Computed values

tetragonal Sc3Mn2Ag (P4/mmm) / DFT-HSE06 (remark: doubtful: it relaxed to a cell whose proportions differ from the given one's by over 8%) / formation enthalpy: -0.14 eV/atom
monoclinic Ga4Al2N5P (Cm) / BLYP (remark: doubtful: it includes the strain energy of another functional's geometry) / formation enthalpy: -0.68 eV/atom
tetragonal SnGe3SSe3 (I4mm) / MACE-MPA-0 (machine-learned potential) / formation enthalpy: -0.25 eV/atom
orthorhombic Ag2CdSiTe4 (Ama2) / optPBE-vdW (remark: doubtful: it includes the strain energy of another functional's geometry) / formation enthalpy: -0.05 eV/atom
CoPtCu6 (P-6m2) / rMS-RPBEl / formation enthalpy: 0.02 eV/atom
tetragonal PtNi2CuCo4 (P4mm) / DFT (LDA) (remark: doubtful: it includes the strain energy of another functional's geometry) / formation enthalpy: 0.11 eV/atom
In8C4S2TeSe (Imm2) / DFT-PBEsol / formation enthalpy: 0.47 eV/atom
Ag2AlInO4 (P2/m) / optB86b-vdW / formation enthalpy: -1.63 eV/atom